Calculated properties

| Compound | Space group | Method | Result |
|---|---|---|---|
| BeSrSi | P6_3/mmc | DFT (r2SCAN) | lowest mode Grüneisen parameter among Γ-point phonons above 50 cm⁻¹ 0.46; Gruneisen parameter of the highest-frequency Gamma-point phonon 1.49; pressure coefficient of the highest zone-center phonon frequency 10.80 cm⁻¹ per GPa; maximum zone-center phonon frequency without the nonanalytic correction 428 1/cm; pressure slope dν/dP of the highest-wavenumber Raman band 10.80 cm⁻¹ per GPa; bulk modulus B under hydrostatic conditions 59 GPa |
| CoThSi | P6_3/mmc | DFT (r2SCAN) | lowest mode Grüneisen parameter among Γ-point phonons above 50 cm⁻¹ 0.27; Gruneisen parameter of the highest-frequency Gamma-point phonon 1.75; pressure coefficient of the highest zone-center phonon frequency 4.83 cm⁻¹ per GPa; maximum zone-center phonon frequency without the nonanalytic correction 341 1/cm; pressure slope dν/dP of the highest-wavenumber Raman band 4.83 cm⁻¹ per GPa; bulk modulus B under hydrostatic conditions 124 GPa |
| BeCaGe | I4_1md | DFT (r2SCAN) | lowest mode Grüneisen parameter among Γ-point phonons above 50 cm⁻¹ 0.74; Gruneisen parameter of the highest-frequency Gamma-point phonon 1.24; pressure coefficient of the highest zone-center phonon frequency 9.21 cm⁻¹ per GPa; maximum zone-center phonon frequency without the nonanalytic correction 476 1/cm; pressure slope dν/dP of the highest-wavenumber Raman band 9.21 cm⁻¹ per GPa; bulk modulus B under hydrostatic conditions 64 GPa |
| SnGa2Tc | P-42_1m | r2SCAN+rVV10 | lowest mode Grüneisen parameter among Γ-point phonons above 50 cm⁻¹ -0.84; Gruneisen parameter of the highest-frequency Gamma-point phonon 2.00; pressure slope dν/dP of the highest-wavenumber Raman band 5.04 cm⁻¹ per GPa; pressure coefficient of the highest zone-center phonon frequency 5.04 cm⁻¹ per GPa; maximum zone-center phonon frequency without the nonanalytic correction 295 1/cm; bulk modulus B under hydrostatic conditions 117 GPa |